Simulation summary

| crystal | symmetry | theory | result |
|---|---|---|---|
| CeZr2C2N | P4/nmm | DFT (PBEsol) | shear modulus 118 GPa; Young's modulus 294 GPa |
| LaAg7Al5 | Imm2 | DFT (r2SCAN) | mean atomic volume 18.0 A^3/atom |
| SrCa2CuZn2Si3 | Cmcm | DFT (LDA) | volumetric mass density 4.04 g/cm³; formation energy ΔEcp relative to the most competing phases 20 meV/atom; N(EF) 0.20 per eV per atom |
| Mg3Hg2Be5F20 | Fddd | DFT (r2SCAN) | magnetic moment per atom 0.00 μ_B/atom |
| BaMn2As2 | I4/mmm | r²SCAN+rVV10 | bulk modulus B0 53 GPa |
| NaTi9S16 | P-3m1 | DFT (r2SCAN) | magnetic moment per atom 0.00 μ_B/atom |
| La6WO12(0001) surface | R-3 | DFT (r2SCAN) | ionisation energy 5.53 eV |
| TcTe7S4O27F | P1 | r²SCAN+rVV10 | bulk modulus B0 35 GPa |